Computed values

| formula | symmetry | functional | result |
|---|---|---|---|
| BaZrWN4 | I-4 | r²SCAN | calculated band gap 2.83 eV |
| SrFe2TeF4 | C2 | r²SCAN+U | density 4.75 g/cm³; energy above competing phases 151 meV/atom |
| Ag2RuO4 | Fd-3m | r²SCAN | volume 13.9 Å³/atom |
| WOCl2 (tungsten(IV) oxydichloride) | P42/mcm | r²SCAN+U | volume 21.7 Å³/atom |